compound; space group; theory; unscreened plasma energy of free electrons [eV]; least unscreened plasma energy over polarisations [eV]; lowest plasmon [eV]; plasmonic quality −ε1/ε2 at 633 nm; sunlight absorbed by an opaque piece [%]; daylight through a 10 nm film [%]
LaRhGa4; Cmcm; DFT (r2SCAN); 4.45; 3.10; 13.81; 0.35; 35; 21
La2Zn7Al intermetallic; No. 115; DFT (r2SCAN); 4.56; 3.86; 12.82; 0.16; 38; 25